{"formula": "hexagonal Os", "sg": "P63/mmc", "case": "suspended (11-20)-oriented film, 0.69 nm in thickness,, conduction along [1-100] at 300 K, 5 atomic planes thick", "xc": "RPBE on rescaled r2SCAN geometries", "remark": "not checked against measurements", "G_ball/W [G₀/nm]": 8.54, "area-specific ballistic conductance G_bal/A [×10¹⁵ S/m²]": 0.958, "specific ballistic conductance (G/A) divided by its bulk value": 0.857, "relative conductivity σ/σ_bulk (constant-τ approximation, same τ for both)": 0.337}